r2SCAN on r2SCAN+rVV10 geometries run on pristine molybdenum (110) substrate, surface Mo atom (bonded to 10 Mo, and to N and Si of the adsorbate; 0.1 Å above the adsorbate-free surface's top heavy atom) beside reacted SiH3(NEt2) (split into C4H11NSi (on Mo) and 2 × H (on Mo)), surface coverage 0.89 nm⁻² (remark: other products may be lower) finished: net Bader charge of the molybdenum atom in the ground state = 0.26 e, Bader charge of Mo with the core hole (hole charge included) = -0.20 e
r2SCAN on r2SCAN+rVV10 geometries run on bare (111) surface of cubic bixbyite In₂O₃, Mo atom (bonded to 6 F, and to O of the surface) of intact adsorbed MoF6, surface coverage 0.56 nm⁻² (remark: partly dissociated, with a bond stretched by over 18%; at best metastable, as a reacted form is lower; a bond of the surface opens; less sure, as electrons probably drifted into a level that the hole pulls down) finished: Bader charge of Mo with the core hole (hole charge included) = 2.75 e, adsorbate's uptake of Bader electrons in response to core ionisation (overstates the charge transfer) = 0.69